DFT results

Crystal & Space group & System & Method & Remark & Result \\
\hline
ZrHfO4 & I41/a & - & MACE-MPA-0 (machine-learned potential) & - & ΔH_f -3.59 eV atom⁻¹ \\
indium aluminum sulfide InAlS3 & #148 & - & SevenNet-0 (machine-learned potential) & - & c44 9.96 GPa; Poisson's ratio (Hill) 0.393; longitudinal sound velocity v_l (polycrystalline) 4.876 km/s; shear sound speed (polycrystalline) 2.045 km/s; θ_D^el 253.3 K \\
Hf2CN & #166 & C-site O, 1 of 7 replaced & SevenNet-0 (machine-learned potential) & - & substitution energy -2.76 eV \\
tungsten oxide WO3 & #221 & neutral H interstitial defect, supercell of 32 atoms & PBEsol & doubtful & highest spin magnetic moment among all atomic sites 0.771 Bohr magnetons \\
chalcopyrite MgSiAs2 & - & (110) face, 6.3 Å thick & r2SCAN & - & mean nearest-neighbour distance 2.376 Å; slab thickness between the outermost nuclei 4.963 Å; shortest interatomic distance 2.224 Å \\
tantalum niobium nitride TaNbN2 & #44 & (100) face, 8.7 Å thick & optB88-vdW & doubtful: it includes the strain energy of another functional's geometry & surface energy 3.58 J/m2 \\
hafnium zirconium nitride HfZr5N6 & #10 & - & PBEsol & - & lattice parameter a 5.566 Å; b 3.212 Å; c 7.872 Å \\
Sn2Ge2SSe3 & #6 & - & rev-vdW-DF2 & - & lattice parameter a 4.412 Å; b 3.986 Å; c 11.26 Å; crystal density 5.467 g/cc; mean nearest-neighbour distance 2.580 Å; conventional unit cell angle β 90.36 deg \\
InBi & P4/nmm & (100) surface, 12.4 Å film & PBEsol & - & work function 4.09 eV \\
Pb2SeTe & #166 & - & PBEsol & - & ΔH_f -0.44 eV atom⁻¹ \\
Pd2Si & P31m & - & r2SCAN & - & density of states within about 0.4 eV of the Fermi energy 0.203 states/eV per atom \\
Al2CS & #166 & - & PBE & - & V/N 12.3 Å3/atom \\
indium gold antimonide In2AuSb3 & #8 & In-site Si, 1 of 10 replaced & PBEsol & - & lattice parameter a 7.651 Å; b 13.73 Å; c 4.511 Å; mean dopant–neighbour distance over the 4 closest atoms 2.606 Å; atomic volume change ΔΩ/Ω_0 -1.523 % \\
Cd4Se3S & Pm-3m & - & WC & doubtful: it includes the strain energy of another functional's geometry & enthalpy of mixing ΔH_mix from the Fm-3m end members CdS and CdSe 11.64 meV per atom \\
scandium aluminum oxide ScAlO3 & #161 & Al-site Sn, 1 of 8 replaced & LDA & - & M_tot per cell 0.998 Bohr magnetons; highest spin magnetic moment among all atomic sites 0.261 Bohr magnetons \\
indium gallium zinc oxide InGaZnO4 & #160 & Ga-site Hg, 1 of 4 replaced & PBE & - & M_tot per cell 0.969 Bohr magnetons; highest spin magnetic moment among all atomic sites 0.259 Bohr magnetons \\